First-principles data

We ran DFT-PBEsol on four-layer hexagonal barium ruthenate (+2% (0001) biaxial strain) and found that its strain normal to the (0001) plane is -1.199 %. We ran DFT-PBEsol on Ag2TaNbO6 [R3] (-1% biaxial strain in the (0001) plane) and found that its strain normal to the (0001) plane is 1.152 %. When CSi₃ [R3m] (+1.2% (0001) biaxial strain) is calculated with DFT-PBE, the strain normal to the (0001) plane is -0.658 %. When wurtzite copper(I) chloride (-3% (0001) biaxial strain) is calculated with DFT-PBEsol, the strain normal to the (0001) plane is 3.534 %.